Calculated properties

compound	space group	case	theory	remark	result
hexagonal VMo2NbSe8	P-6m2, No. 187	As incorporated on the Se sublattice (site 4 of 4), 1 in every 24 substituted	rVV10	doubtful	mean density of states in a window of roughly ±0.4 eV centred on E_F 0.377 states/eV per atom; spin polarization near the Fermi level -11.45 %; net spin magnetic moment per cell 2.801 μB
tetragonal Nb3Si2	P4/mbm, No. 127	Ca incorporated on the Nb sublattice (6-fold site), 1 in every 18 substituted	r2SCAN	-	mean density of states in a window of roughly ±0.4 eV centred on E_F 0.477 states/eV per atom
rhombohedral Ge6C	R3m, No. 160	neutral Ge vacancy defect (site 4 of 12), simulation box of 42 atoms	GFN1-xTB (tight binding)	-	mean density of states in a window of roughly ±0.4 eV centred on E_F 0.333 states/eV per atom
tetragonal La2MnPt3As4	P-4m2, No. 115	neutral As vacancy defect (site 2 of 3), simulation box of 30 atoms	r2SCAN	not the ground state	mean density of states in a window of roughly ±0.4 eV centred on E_F 0.355 states/eV per atom; spin polarization near the Fermi level -8.80 %; net spin magnetic moment per cell 13.02 μB; highest spin moment of any atom 3.930 μB
Pd5AuIn3	P63/mcm	Zn substituting for Pd (14-fold site), 1 in 20	r2SCAN+SOC	-	mean density of states in a window of roughly ±0.4 eV centred on E_F 0.343 states/eV per atom
tetragonal Ta2RuPt	I4/mmm, No. 139	neutral Ta vacancy defect, simulation box of 32 atoms	mBEEF	-	mean density of states in a window of roughly ±0.4 eV centred on E_F 0.696 states/eV per atom
hexagonal Zr4InC2Se	P-6m2, No. 187	-	TM	-	mean density of states in a window of roughly ±0.4 eV centred on E_F 0.255 states/eV per atom
rhombohedral Ca2RhAl3	R-3m, No. 166	La incorporated on the Ca sublattice, 1 in every 8 substituted	optB86b-vdW	-	mean density of states in a window of roughly ±0.4 eV centred on E_F 0.538 states/eV per atom
V2MoCo	Fm-3m	neutral Co vacancy, 32-atom cell	PBEsol	-	mean density of states in a window of roughly ±0.4 eV centred on E_F 1.139 states/eV per atom; spin polarization near the Fermi level 14.65 %; net spin magnetic moment per cell 4.188 μB; highest spin moment of any atom 0.548 μB
tetragonal Sc4Ge2Sb	I-42d, No. 122	Bi incorporated on the Sb sublattice, 1 in every 4 substituted	SCAN+rVV10	-	mean density of states in a window of roughly ±0.4 eV centred on E_F 0.720 states/eV per atom
HfZr3	Pmm2	neutral Zr-on-Hf antisite, 32-atom cell	HISS	-	mean density of states in a window of roughly ±0.4 eV centred on E_F 0.600 states/eV per atom
Mn5Si3-type Zr5Si3	-	Nb incorporated on the Zr sublattice (8-fold site), 1 in every 20 substituted	HSE06	-	mean density of states in a window of roughly ±0.4 eV centred on E_F 0.378 states/eV per atom